| Formula | Symmetry | Functional | Crystallographic density D<sub>x</sub> [g/cc] | Decomposition energy (negative if stable) [meV per atom] |
|---|---|---|---|---|
| Pr<sub>4</sub>Th<sub>6</sub>H<sub>6</sub>Se<sub>15</sub> | P6<sub>3</sub>/m, #176 | r2SCAN | 7.58 | -17 |